Computed values

Formula, Symmetry, Case, Theory, Remark, Result
amorphous 3:1:2 indium-gallium-zinc oxide, -, "Zn atom (neighbours O at 1.95, 2.02, 2.03 and 2.04 Å; nearest metal Zn at 3.08 Å; 2.2 Å from the defect) at an O vacancy (charge +2; the missing O was bonded to 2 In and 1 Zn; nearest metals Zn at 2.2 Å, In at 2.6 Å, In at 2.6 Å, Zn at 2.9 Å and In at 3.1 Å)", LAK ΔSCF on r²SCAN geometries, "not checked against measurements; a learned potential made the glass; without the cell's charged background, about 0.2 eV higher per unit of positive charge", ΔEB(Zn 2p) with respect to the pristine-film Zn average 0.62 eV
"cleavage of fluorine from surface-bound AlClF2, with AlClF and F both staying adsorbed, on NiAl(100) terminated by aluminum", -, -, harmonic transition-state theory on rev-vdW-DF2, this method missed its lab check on barriers, "log₁₀ of the forward rate constant kf (s⁻¹) at 200 °C 8.6; log₁₀ of the forward rate constant kf (s⁻¹) at 300 °C 9.4; log₁₀ of the forward rate constant kf (s⁻¹) at 400 °C 9.9; log10 of the reverse rate constant in s⁻¹ at 300 °C, per site at unit coverages 9.3; log10 of the reactive sticking coefficient at 300 °C 0.0"
amorphous 2:1:3 indium-gallium-zinc oxide, -, "O atom (bonded to 2 In and 2 Zn; 3.02 Å from the defect) at interstitial H (charge +1; as a hydroxyl; nearest metals Zn at 2.4 Å, In at 2.5 Å, Zn at 2.7 Å, In at 2.7 Å and Ga at 3.0 Å)", LAK on r²SCAN geometries, such values missed their lab check; a learned potential made the glass; includes a lasting rearrangement of the glass, NQCC C_Q for ¹⁷O -3.06 MHz
bulk AlN (P63mc) in which tin occupies 2.78% of the aluminum positions (impurity density 1.3×10²¹ cm⁻³), -, "periodic array of neutral dopants, at the undoped r2SCAN lattice, no spin-orbit coupling", HSE06 on r²SCAN geometries, not checked against measurements, "theoretical mean height above the valence band edge of the minority-spin impurity band in the forbidden gap 5.31 eV; theoretical offset from the valence band maximum to the lower edge of the minority-spin in-gap dopant band 4.98 eV; theoretical top of the spin-down (minority) in-gap impurity band, referenced to the valence band top 5.40 eV; minority-spin (↓) in-gap IB filling 0.0 %; Sn character of the minority-spin in-gap impurity band 30 %; proportion of the impurity-induced minority-spin gap states on the tin atom's nearest neighbours 47 %"
Mo2N, I41/amd, Mo-site Ge, r²SCAN, "not checked against measurements; the host's order may not be its lowest; the perfect host can distort, which makes this less sure; the ideal crystal is unstable in this method; may not be converged with the cell's size", heat of solution of germanium (references: bulk Ge and bulk Mo) 1.39 eV
4H-SiC slab with SiO2-covered polar surfaces, -, C atom (bonded to 3 Si at 1.78 to 1.79 Å; 1.9 Å from the defect's centre; 6.4 Å into the 4H-SiC from the interface at the Si face (0001) of 4H-SiC) at a Si vacancy (charge -2; 5.8 Å into the 4H-SiC from the interface at the Si face (0001) of 4H-SiC) in a stack, r²SCAN ΔSCF on HSE06 geometries, atoms' shifts narrowly missed their lab check; one small model of the interface, change in the same atom's C 1s binding energy on introducing the defect -2.61 eV
"fluorinated α-Al2O3(0001), with 15.3 bridging F per nm², then modified (O replaced by 2 F: 2.9 per nm²)", -, "recoil ejection of AlF from the surface, kick along the outward normal to the group AlF as a whole, which has 5 Al-F bonds to the surface and whose Al lies 1.35 Å below the highest atom, 1.37 nm² cell at 0 K", r²SCAN+rVV10 on r²SCAN geometries, not checked against measurements, "unrelaxed binding energy of AlF (cost of removal as a neutral unit, all atoms fixed) 14.05 eV"
monoclinic ZrO2, P21/c, "Ge on Zr's site next to a vacancy of O, charge +1, spin 1/2, on the O site with 3 Zr at a mean 2.09 Å, about C1 symmetry, nucleus: O with 1 Ge at 2.09 Å and 3 Zr at 2.15 to 2.29 Å, 2.09 Å from the atom with the most spin", r²SCAN on HSE06 geometries, this charge is never the stable one, CQ(¹⁷O) -2.77 MHz; site spin magnetisation (Voronoi-cell integration) 0.102 electrons
interstitial H near the interface of HfO2/SiO2 on Si(110), -, "0.1 Å into the Si from interface 1, the upper (110) face of Si against SiO2, bonded to 1 O at charge +1, bonded to 1 Si at charge -1", HSE06, one site in one model; its rebonding leaves an atom further out short of a bond; its depth differs with its charge; this method missed its lab check, effective U for charge state 0 -0.23 eV
"slab model of the tetragonal Hf0.5Zr0.5O2 (101) surface (P42/nmc, free-standing, 8 cation layers)", -, "indexed on a 3.6 × 3.6 × 5.2 Å cell, Hf and Zr in alternate planes, with 4 × (O replaced by 2 F) on each face per 45 Å² cell", r²SCAN+rVV10, not checked against measurements; it may have no barrier to the lower form; only metastable; the k-mesh can miss a band edge, "electron affinity from the bulk band edge for the surface with the higher vacuum level 3.51 eV; EA (bulk band edge, lower-vacuum-level surface) 3.41 eV"
α-quartz SiO2(0001) with a geminal silanol density of 9.7 nm⁻², -, "Si atom (in SiH3; bonded to 3 H, and to O of the surface) of the adsorbed product of the step O-H* + SiH3(NiPr2) → O-SiH3* + HNiPr2, coverage 0.70 per nm²", r²SCAN ΔSCF on r²SCAN+rVV10 geometries, not checked against measurements; the product may have lower forms, Si 2p3/2 core-level shift (CLS) referenced to Si coordinated by 3 H and N in gas-phase SiH3(NiPr2) 0.95 eV; ΔEIS(Si 2p3/2) vs. Si bonded to 3 H and N in gaseous SiH3(NiPr2) 1.29 eV; final-state (screening) contribution to the Si 2p3/2 core-level shift relative to Si bonded to 3 H and N in gaseous SiH3(NiPr2) -0.34 eV
first intermediate in the aqueous cleavage of the Si-Si bond of SiH(OH)2-SiH3 (a cluster model of silicon) by F⁻ with NH4⁺, -, "3 further explicit waters, etchant at 1 mol/L, its parts already together, associative path; at this point: adduct", B3LYP-D4/C-PCM, -, Si–Si(leaving group) distance 2.360 Å; Si–F distance to the incoming group 1.855 Å; angle θ between the newly formed bond and the bond to the leaving group (LG) 84 °
a free-standing (001) film of 6 cation layers cut from monoclinic (P21/c) Hf0.5Zr0.5O2, -, "Hf and Zr in alternate planes, 2×1 cell, bare, doped with 2 In for Hf and 1 O vacancy per 53 Å² cell, dopants in the middle layers", LDA on r²SCAN+rVV10 geometries, not checked against measurements, "energy of solution per In ion, bixbyite In2O3 taken up, monoclinic HfO2 given off 0.817 eV per In"
"Si(111), with one OH on each top Si atom", -, "ordered monolayer of the aminosilane C8H21NSi (O-H* + R-SiMe2(NMe2) → O-SiMe2R* + HNMe2, R = butyl), 2.61 molecules per nm², 1 per cell", rev-vdW-DF2, this kind of calculation missed its lab check; such changes were mostly too negative, Φ_coated − Φ_uncoated (step in E_vac at zero band bending) -0.18 eV
GaN, -, "Ga-site Mn complexed with Ga-site Be, charge +1, spin 1, about Cs symmetry, nucleus: Ga with 4 N at 1.93 to 2.01 Å, 3.2 Å from the atom with the most spin, mean of 2 alike", DD-PBE0 on HSE06 geometries, the isotropic part lacks core polarization, A_iso(⁶⁹Ga) 20.6 MHz; axial hyperfine coupling constant b of ⁶⁹Ga (with A∥ = a + 2b) 2.04 MHz
GaP, F-43m, "recoiling Ga atom, bonded to 4 P, 144-atom cell at 0 K, kicked about 3° off [111], 3° from pointing at a bonded neighbour, on a line that passes 0.1 Å from the P atom 2.4 Å ahead, one trajectory after a recoil of 14.3 eV", r²SCAN molecular dynamics, -, E_pot(t = 58.6 fs) − E_pot(perfect crystal) 10.52 eV; E_pot(t = 86.92 fs) − E_pot(perfect crystal) 10.78 eV; E_pot(t = 131.08 fs) − E_pot(perfect crystal) 12.16 eV; E_pot(t = 193.7 fs) − E_pot(perfect crystal) 10.81 eV; E_pot(t = 292.82 fs) − E_pot(perfect crystal) 10.15 eV; E_pot(t = 433.69 fs) − E_pot(perfect crystal) 10.05 eV
bare Mo(110), -, "gain peak (mostly the symmetric stretch of H bonded to Mo and Si) in the infrared difference spectrum (after less before, reacting groups only, field normal to the surface, 20 cm-1 line width) of the step SiH3(NiPr2) → SiH3* + NiPr2*, 1.1 nm² cell", r²SCAN+rVV10, not checked against measurements; the product may have lower forms, increase in infrared intensity per cell (equivalent single line of the same height) 13 km/mol
"slab model of the tetragonal HfO2 (112) surface (P42/nmc, free-standing, 10 cation layers)", -, "indexed on a 3.6 × 3.6 × 5.2 Å cell, bare", r²SCAN+rVV10, not checked against measurements; it may have no barrier to the lower form; only metastable; the k-mesh can miss a band edge, "EA (bulk band edge, mean of both faces) 2.15 eV"
Hf_Si near the HfO2/Si(001) interface, -, "0.4 Å into the amorphous HfO2 from interface 2, the lower (001) face of Si against HfO2, at a site bonded to 2 O + 2 Si", r²SCAN, one site in one model; one charge is only metastable; includes a wider rearrangement of the stack; not converged with the cell's size; the same calculation in HSE06 missed its lab check, thermodynamic transition level ε(+2/+1) relative to the Si valence band maximum -0.19 eV
a single Ti adatom on bare ZrN(100), -, -, r²SCAN+rVV10, the program warned about an electronic state, "nearest N neighbor distance in the transition-state geometry of the most favorable hop 2.03 Å; adatom z coordinate at the saddle point of the easiest hop, with the clean surface's topmost atom at z = 0 1.69 Å; QTAIM (Bader) charge at the saddle point of the lowest-barrier hop 0.52 e; magnitude of the Hirshfeld atomic spin population N↑ − N↓ of the adatom at the easiest hop's saddle point 0.81 μ_B"
reactant complex of the gas-phase abstraction Al(CH3CH(CH3)O)(CH3)2 + Br → Al(CH3CH(CH2)O)(CH3)2 + HBr, -, doublet, PBE0-D3(BJ)//ωB97X-D3(BJ), not checked against measurements, 298 K enthalpy referenced to the isolated reactants -134.9 kJ/mol
W substituting for Hf near the interface of amorphous HfO2 on single-layer WS2, -, "2.3 Å into the amorphous HfO2 from interface 1, at a site bonded to 6 O", HISS, one site in one model; one charge is only metastable; not converged with the cell's size; the same calculation in HSE06 missed its lab check, ε(+2/+1) − E_VBM (monolayer WS2) 2.33 eV
(2×1) Si0.5Ge0.5(100) with one chlorine atom chemisorbed on each atom of the surface dimers, -, "etch step (*Si)SiCl3 + HCl(g) → *SiH + SiCl4(g) (HCl breaking the last Si-Si back bond; once the site has reacted with 2 HCl), at the Si that starts bonded to Cl at 2.04, Cl at 2.04, Cl at 2.04 and Si at 2.38 Å, whose 2.38 Å bond breaks, 1.22 nm² cell", rev-vdW-DF2//r²SCAN+rVV10, r2SCAN+rVV10 missed its lab check on barriers; a higher saddle may lie on the way; a lower path may exist; includes the strain of a crowded layer; one random arrangement of the alloy, "Ea (from the adsorbed state) 1.69 eV; saddle-point energy relative to the separated-reactant asymptote 1.52 eV; effective activation energy Ea,eff (largest rise from any state to any subsequent state, desorption included) 1.69 eV"
the reaction 6 Al(CH3)3(g) + ZrI4(g) → ZrAl2(s) + 4 Al(CH3)2I(g) + 10 CH3(g), -, -, rev-vdW-DF2, "this method missed its lab check, putting depositions too far uphill", "ΔEel for the reaction 17.08 eV; ΔrG at 200 °C, pi = 1 bar for every gas 11.77 eV; ΔrG at 300 °C, pi = 1 bar for every gas 10.84 eV; ΔrG at 400 °C, pi = 1 bar for every gas 9.91 eV"